Computed values

* ferroelectric LN [No. 161], Al at the Li position: DD-RSH-CAM minimum Al–O interatomic distance in charge state +2 1.91 Å, Al displacement from the ideal lattice site, charge state +2 0.19 Å, minimum Al–O interatomic distance in charge state +1 1.91 Å, Al displacement from the ideal lattice site, charge state +1 0.22 Å
* cubic Y2O3 [Ia-3], Al on Y's site, on the 8a site with 6 O neighbours at a mean 2.28 Å: r2SCAN (remark: this charge state isn't settled) minimum Al–O interatomic distance in charge state -1 1.95 Å, Al displacement from the ideal lattice site, charge state -1 0.03 Å
* HZO (HfZrO4) [No. 65], Al at the Zr position: HSE06 minimum Al–O interatomic distance in charge state +3 1.73 Å, Al displacement from the ideal lattice site, charge state +3 0.57 Å, minimum Al–O interatomic distance in charge state +2 1.79 Å, Al displacement from the ideal lattice site, charge state +2 0.36 Å, minimum Al–O interatomic distance in charge state +1 1.83 Å, Al displacement from the ideal lattice site, charge state +1 0.29 Å
* zircon-type ZrSiO4, Al at the Si position: HSE06 minimum Al–O interatomic distance in charge state 0 1.70 Å, Al displacement from the ideal lattice site, charge state 0 0.16 Å, minimum Al–O interatomic distance in charge state -1 1.73 Å, Al displacement from the ideal lattice site, charge state -1 0.00 Å
* α-NbO2 [I41/a], interstitial Al: DD-RSH-CAM (remark: this charge state isn't settled) minimum Al–O interatomic distance in charge state +3 1.77 Å, minimum Al–O interatomic distance in charge state +2 1.77 Å
* indium gallium zinc oxide (ZnInGaO4) [No. 160], interstitial Al: HSE06 (remark: the guest may have taken a host atom's site; this charge state isn't settled) minimum Al–O interatomic distance in charge state +3 1.76 Å
* bixbyite indium(III) oxide, interstitial Al: r2SCAN minimum Al–O interatomic distance in charge state +3 1.74 Å
* bixbyite scandia, interstitial Al: HSE06 minimum Al–O interatomic distance in charge state +3 1.72 Å, minimum Al–O interatomic distance in charge state +1 1.80 Å, minimum Al–O interatomic distance in charge state 0 1.81 Å
* α-stannous oxide [No. 129], Al at the Sn position: HSE06 minimum Al–O interatomic distance in charge state +1 1.82 Å, Al displacement from the ideal lattice site, charge state +1 0.94 Å
* monoclinic hafnia [No. 14], Al at the Hf position: HSE06 minimum Al–O interatomic distance in charge state +1 1.80 Å, Al displacement from the ideal lattice site, charge state +1 0.46 Å, minimum Al–O interatomic distance in charge state -1 1.86 Å, Al displacement from the ideal lattice site, charge state -1 0.24 Å
* B-tantala, interstitial Al: r2SCAN minimum Al–O interatomic distance in charge state +3 1.83 Å, minimum Al–O interatomic distance in charge state +2 1.83 Å
* wurtzite zinc(II) oxide [No. 186], Al at the Zn position: DD-RSH-CAM minimum Al–O interatomic distance in charge state +1 1.78 Å, Al displacement from the ideal lattice site, charge state +1 0.01 Å
* PZT 50/50 (Pb2ZrTiO6) [No. 160], Al at the Pb position, substitutional site 3a, coordination number 9 with O ligands, mean bond length at the site 2.77 Å: DD-RSH-CAM minimum Al–O interatomic distance in charge state +1 1.80 Å, Al displacement from the ideal lattice site, charge state +1 1.51 Å, minimum Al–O interatomic distance in charge state 0 1.80 Å, Al displacement from the ideal lattice site, charge state 0 1.47 Å
* B-niobium(V) oxide [No. 15], interstitial Al: HSE06 (remark: this charge state isn't settled) minimum Al–O interatomic distance in charge state +3 1.86 Å, minimum Al–O interatomic distance in charge state +2 1.85 Å
* anatase titania [No. 141], Al at the Ti position: HSE06 (remark: this charge state isn't settled) minimum Al–O interatomic distance in charge state +3 1.74 Å, Al displacement from the ideal lattice site, charge state +3 0.54 Å, minimum Al–O interatomic distance in charge state +2 1.76 Å, Al displacement from the ideal lattice site, charge state +2 0.54 Å, minimum Al–O interatomic distance in charge state -1 1.91 Å, Al displacement from the ideal lattice site, charge state -1 0.00 Å
* beta-gallium(III) oxide, interstitial Al: r2SCAN minimum Al–O interatomic distance in charge state +3 1.81 Å